Nb6CrRh (I4/mmm) was studied in r²SCAN, where its width of hyperbolic range equals 0.00 eV and its mean interband ε2 from 800 to 2500 nm equals 67. Within r²SCAN, La2Zn2Si3 (Cmcm) is found to have a colour CIELAB (L*) of 78, a colour CIELAB (a*) of 0.00, a colour CIELAB (b*) of 3 and a colour CIELAB (C*) of 3. Within r²SCAN+rVV10, CsAsH (C2/m) is found to have an electron density of states mass of 1.0 m_e, an effective density of conduction states at 300 K of 2.6e+19 per cm³, a distance to the next conduction band of 0.43 eV, a hole mass of 0.59 m_e, a hole density of states mass of 0.64 m_e and an effective density of valence states at 300 K of 1.3e+19 per cm³. HfTiAuN (Cmcm) was studied in r²SCAN, where its mean Bader basin volume (Hf) equals 13.0 Å³, its mean Bader basin volume (Ti) equals 9.9 Å³, its mean Bader basin volume (Au) equals 22.7 Å³ and its mean Bader basin volume (N) equals 11.8 Å³. Within HSE06, Nd2NCl2F (Ibam) (remark: 4f levels left out) is found to have a calculated least direct gap of 3.76 eV. Within r²SCAN+rVV10 shifted to the HSE06 gap, AgSe2O5 (C2/c) is found to have a refractive index at 589 nm (along c) of 1.28, a refractive index at 589 nm (perpendicular to the bc plane) of 2.06 and a refractive index at 589 nm (along b) of 2.22. Within r²SCAN shifted to the HSE06 gap, RbMoO2F3 (Imma) is found to have a refractive index at 589 nm (along a) of 1.84, a refractive index at 589 nm (along b) of 1.58 and a refractive index at 589 nm (along c) of 1.69. Within r²SCAN+U shifted to the HSE06 gap, CaTiSn(PO4)3 (R3c) is found to have a refractive index at long wavelengths of 1.66, an electronic permittivity of 2.77, a refractive index at 589 nm of 1.68, a birefringence at long wavelengths of 0.032, a birefringence at 589 nm of 0.033 and an onset of direct absorption at 1 per μm of 2.95 eV. YIn (Pnma) was studied in r²SCAN, where its field gradient Vzz (Y) equals 2.46 ×10²¹ V/m², its field gradient's asymmetry (Y) equals 0.27, its field gradient Vzz (In) equals 8.85 ×10²¹ V/m², its field gradient's asymmetry (In) equals 0.52, its quadrupole coupling size (In) equals 165 MHz and its highest NQR line (In) equals 26.9 MHz. Within r²SCAN, Zn2P2O7 (zinc pyrophosphate) (P-1) is found to have a hole mass (at 11° from [101]) of 0.91 m_e, a hole mass (at 16° from [11−1]) of 1.5 m_e and a hole mass (at 15° from [1−1−1]) of 6.7 m_e. Rh7SnBi2Te2 (C2/m) was studied in r²SCAN, where its states at Fermi level with spin-orbit coupling equals 0.58 per eV per atom. Within r²SCAN, CaVSeO6 (P-31c) is found to have a mean Bader charge (Ca) of 1.69 e, a mean Bader charge (V) of 2.21 e, a mean Bader charge (Se) of 2.88 e and a mean Bader charge (O) of -1.13 e.